First-principles data

When the band of the antisymmetric deformation of CH3 bonded to C (2 modes per cell) at the reacting site after the step Si-H* + Hf(NEtMe)4 → Si-NEtMe* + HfH(NEtMe)3 on Si(100)-(2×1):H with one H bonded to each Si of every dimer (cell area 1.2 nm²) is calculated with r2SCAN+rVV10 (remark: the product may have lower forms), the intensity-weighted mean harmonic frequency is 1481 1/cm and the harmonic band position after H → D exchange is 1068 1/cm.
When a complex of substitutional B on the Si site and an interstitial Cu atom in alpha-quartz O2Si (P3_221) (charge +1, C1 symmetry, local vibrational mode: the 2nd highest of 3, mostly of atoms other than the defect's B, in a phonon gap) is calculated with RPBE at r2SCAN's lattice (remark: its lab check passed, but had no case like this), the harmonic wavenumber is 918 1/cm.